First-principles data

With LAK on r2SCAN geometries, we obtain for a Zn atom (bonded to 5 O; to 6 O without the defect; 3.54 Å from the defect) at interstitial H (charge -1; as H on metal; nearest metals Zn at 1.6 Å, Ga at 2.4 Å, Ga at 2.6 Å, Zn at 3.3 Å and Zn at 3.4 Å) in InGaZnO4 (amorphous, quench rate = 270 K/ps) (remark: such values missed their lab check; a learned potential made the glass; usually not the lowest form at this charge; includes a lasting rearrangement of the glass) a QCC C_Q for Zn-67 of 13.4 MHz.